ε-InSe
functional: r2SCAN+rVV10
ρ: 5.47 g/cm3
E$_{compound}$ − E$_{competing}$ phases: -42 meV per atom
cohesive energy of the solid: 3.33 eV per atom
experiment: InSe (phase not stated): density = 5560 kg/m³

Ti$_6$N$_7$ (space group R$\bar{3}$m), no spin
functional: r²SCAN
ρ: 5.18 g/cm3
cohesive energy of the solid: 6.42 eV per atom
DOS at E$_F$: 0.402 per eV per atom

GeSb$_7$Te$_4$ (space group P$\bar{3}$m1)
functional: r2SCAN+rVV10
ρ: 6.75 g/cm3
E$_{compound}$ − E$_{competing}$ phases: 90 meV per atom
cohesive energy of the solid: 2.79 eV per atom
DOS at E$_F$: 0.55 per eV per atom

Hg$_2$Ag$_2$SiSe$_3$S$_2$ (space group C2)
functional: r²SCAN
ρ: 6.30 g/cm3
cohesive energy of the solid: 2.82 eV per atom

AlZrY (space group I4/mmm)
functional: r²SCAN
ρ: 4.60 g/cm3
E$_{compound}$ − E$_{competing}$ phases: 73 meV per atom
cohesive energy of the solid: 4.78 eV per atom
DOS at E$_F$: 0.83 per eV per atom

VCr$_5$Ba$_6$O$_{24}$ (space group P2$_1$/m)
functional: r2SCAN+U
ρ: 4.51 g/cm3
E$_{compound}$ − E$_{competing}$ phases: 39 meV per atom

In2SeS2 (space group R3m)
functional: r2SCAN+rVV10
ρ: 4.93 g/cm3
E$_{compound}$ − E$_{competing}$ phases: 20 meV per atom
cohesive energy of the solid: 3.55 eV per atom

SnIn$_2$ZnSb$_4$ (space group I$\bar{4}$2m)
functional: r2SCAN+rVV10
ρ: 5.68 g/cm3
E$_{compound}$ − E$_{competing}$ phases: 6 meV per atom
cohesive energy of the solid: 2.82 eV per atom

Au$_2$CaRbAs$_2$ (space group P$\bar{6}$m2)
functional: r²SCAN
ρ: 7.08 g/cm3
E$_{compound}$ − E$_{competing}$ phases: 29 meV per atom
cohesive energy of the solid: 3.30 eV per atom
DOS at E$_F$: 0.36 per eV per atom

Ta4C5 (space group I4/m)
functional: r²SCAN
ρ: 12.02 g/cm3
E$_{compound}$ − E$_{competing}$ phases: 386 meV per atom
cohesive energy of the solid: 7.99 eV per atom
DOS at E$_F$: 0.27 per eV per atom

Ge$_7$Si$_8$SeS$_{32}$ (space group P2)
functional: r2SCANh
ρ: 2.72 g/cm3

Cs3Ga13As10 (space group P42/mmc)
functional: r²SCAN
ρ: 5.38 g/cm3
E$_{compound}$ − E$_{competing}$ phases: 36 meV per atom
cohesive energy of the solid: 3.01 eV per atom

NdB$_6$ (space group Pm$\bar{3}$m)
functional: PBEsol
ρ: 5.00 g/cm3
E$_{compound}$ − E$_{competing}$ phases: -53 meV per atom
DOS at E$_F$: 0.11 per eV per atom
experiment: density = 4.93 g/cm³ (cubic, 298 K)

Zr$_2$Sc$_4$RbB$_{10}$O$_2$ (space group P$\bar{6}$m2)
functional: r²SCAN
ρ: 4.65 g/cm3
E$_{compound}$ − E$_{competing}$ phases: 53 meV per atom
cohesive energy of the solid: 6.39 eV per atom
DOS at E$_F$: 0.14 per eV per atom

Cu$_2$GeTe$_3$ (space group Imm2)
functional: r²SCAN
ρ: 6.01 g/cm3
E$_{compound}$ − E$_{competing}$ phases: 12 meV per atom
cohesive energy of the solid: 3.20 eV per atom
DOS at E$_F$: 0.16 per eV per atom
experiment: Cu2GeTe3 (phase not stated): density = 5.92 g/cm³

ZnAl3GeN5 (space group P1)
functional: r²SCAN
ρ: 4.45 g/cm3
E$_{compound}$ − E$_{competing}$ phases: 22 meV per atom
cohesive energy of the solid: 5.10 eV per atom